First-principles data

cubic Y₂CaO₄ (Fd-3m, No. 227) by DFT-HSE06 -> calculated bandgap 5.8 eV
rhombohedral NiPt₃Zr₄Ge₄ (R3m, No. 160), on the lattice of Ti4Pt3NiGe4 by AM05 -> calculated bandgap 1.0 eV
Ba2Au4ZnGaIn2 (C222), +2% biaxial strain in the (001) plane, other dimensions held by BEEF-vdW -> calculated bandgap 0.0 eV
rhombohedral Al₅Ga₃As₄P₄ (R3m, No. 160) by PBE0 -> calculated bandgap 2.4 eV
monoclinic In₂Sc₂LaN₅ (C2/m, No. 12), on the lattice of YSc2In2N5 by DFT-r2SCAN -> calculated bandgap 1.7 eV
hexagonal Na₃P (P6/mmm, No. 191) by DFT-HSE06 -> calculated bandgap 0.8 eV
orthorhombic BaAs₂InS₄ (I222, No. 23), on the lattice of BaAu2InS4 by WC -> calculated bandgap 0.0 eV
trigonal AlNH₂ (P3m1, No. 156) by DFT (LDA) -> calculated bandgap 4.2 eV